## NaCuGaF$_{6}$ (C2/c)
r2SCAN+U results
onset of opposite-spin states below the top of the valence band: 0.54 eV
energy separation between the spin-up and spin-down conduction band minima: 2.35 eV

## Li2MoCl6 (R-3)
r2SCAN+U+rVV10 results
onset of opposite-spin states below the top of the valence band: 0.69 eV
energy separation between the spin-up and spin-down conduction band minima: 1.30 eV

## K$_{3}$CeNp$_{2}$S$_{6}$ (C2/m)
r2SCAN+rVV10 results
onset of opposite-spin states below the top of the valence band: 2.32 eV
energy separation between the spin-up and spin-down conduction band minima: 0.41 eV

## CeVF$_{6}$ (C2/m)
r2SCAN+U results
onset of opposite-spin states below the top of the valence band: 4.47 eV
energy separation between the spin-up and spin-down conduction band minima: 1.23 eV

## Li$_{2}$CaNpF$_{8}$ (C2)
r2SCAN+U results
onset of opposite-spin states below the top of the valence band: 2.08 eV
energy separation between the spin-up and spin-down conduction band minima: 0.90 eV

## Am$_{2}$O$_{2}$(CO$_{3}$) (Cmcm)
DFT-r2SCAN results
onset of opposite-spin states below the top of the valence band: 2.43 eV
energy separation between the spin-up and spin-down conduction band minima: 1.98 eV

## AlBa₂EuO₅ (P2₁, No. 4)
DFT-r2SCAN results
onset of opposite-spin states below the top of the valence band: 1.26 eV
energy separation between the spin-up and spin-down conduction band minima: 3.05 eV

## Li2CrTiO4 (Pnma)
r2SCAN+U results
onset of opposite-spin states below the top of the valence band: 1.57 eV
energy separation between the spin-up and spin-down conduction band minima: 0.55 eV

## CsCe$_{2}$CuS$_{4}$ (Cmcm)
r2SCAN+rVV10 results
onset of opposite-spin states below the top of the valence band: 0.02 eV
energy separation between the spin-up and spin-down conduction band minima: 0.11 eV

## Na3PaPu3Se8 (R-3m)
r2SCAN+rVV10 results
onset of opposite-spin states below the top of the valence band: 1.86 eV
energy separation between the spin-up and spin-down conduction band minima: 1.01 eV

## Co(H$_{3}$PO$_{4}$)$_{2}$(H$_{2}$PO$_{4}$)$_{2}$ (P$\bar{1}$)
r2SCAN+U+rVV10 results
onset of opposite-spin states below the top of the valence band: 0.55 eV
energy separation between the spin-up and spin-down conduction band minima: 1.42 eV

## K$_{2}$NaPuF$_{8}$ (I4/mmm)
r2SCAN+U results
onset of opposite-spin states below the top of the valence band: 0.11 eV
energy separation between the spin-up and spin-down conduction band minima: 1.20 eV

## CuAu$_{2}$F$_{12}$ (C2/c)
r2SCAN+U results
onset of opposite-spin states below the top of the valence band: 0.06 eV
energy separation between the spin-up and spin-down conduction band minima: 0.39 eV

## CsFe$_{3}$(SeO$_{3}$)$_{2}$F$_{6}$ (P$\bar{3}$m1)
r2SCAN+U results
onset of opposite-spin states below the top of the valence band: 0.18 eV
energy separation between the spin-up and spin-down conduction band minima: 0.17 eV

## AlCrF5 (Immm)
r2SCAN+U results
onset of opposite-spin states below the top of the valence band: 4.69 eV
energy separation between the spin-up and spin-down conduction band minima: 1.59 eV

## Na8CmSi6O18 (R-3m)
DFT-r2SCAN results
onset of opposite-spin states below the top of the valence band: 0.52 eV
energy separation between the spin-up and spin-down conduction band minima: 3.08 eV